First-principles data

We ran r2SCAN meta-GGA on tristrontium diarsenide in R3̄c and found that its electron effective mass m* is 0.21 mₑ. When Ti2GeSiO8 in I-4 is calculated with optB88-vdW, the calculated lowest direct band-gap energy E_dir is 2.609 eV. When Ba₂CuPd₃Zn₄ in C222 is calculated with OFR2, the DOS near EF (about ±0.2 eV) is 0.464 states/eV per atom. When Ti₃NbC₃ in Cmcm is calculated with HSE06 hybrid DFT, the average volume per atom is 11 A^3/atom. We ran r2SCAN meta-GGA on LuFeSi in P4/nmm and found that its compression modulus is 117 GPa. When Cu₂InAlS₂Se₂ in P1 (at 4.5 GPa) is calculated with SCAN0, the calculated band gap Eg is 2.9 eV. We ran MACE-MPA-0 (machine-learned potential) on chalcopyrite silver aluminium diselenide ([001] axis strained uniaxially by -0.5%) and found that its energy relative to the unstrained structure is 0.047 meV per atom and its tension-positive uniaxial stress is -0.120 GPa. When delafossite InAgO2 in R-3m (+3.38% shear strain between [1-100] and [11-20]) is calculated with DFT (PBEsol), the calculated band gap Eg is 0.2 eV. Measurements on unstrained InAgO2 (α, delafossite, R-3m) find a band gap of 1.9 eV.